According to DD-PBE0 on HSE06 geometries, an Al substitutional on Hf neighboring a Ta substitutional on Hf in m-HfO2 (charge +1, spin 1/2, about C1 symmetry, nucleus: Al with 6 O at 1.84 to 2.10 Å, part of the defect, 2.08 Å from the atom with the most spin) (remark: a lower, rearranged state exists) has a net spin on the atom (in its Voronoi cell) of -0.008 electrons.

At the PBEsol level, the band of the bend of OH bonded to Si (the lower in wavenumber of 2 such; 2 modes per cell) at the reacting site after the step O-H* + SiMe3(OEt) → O-SiMe2(OEt)* + CH4 on SiO2 (amorphous, surface OH: 4.1 nm⁻²) (simulation cell of 1.5 nm²) (remark: such values missed their lab check in r2SCAN+rVV10; one small patch, and a learned potential made the glass; the product may have lower forms) shows a harmonic wavenumber (intensity-weighted mean) of 1098 cm-1.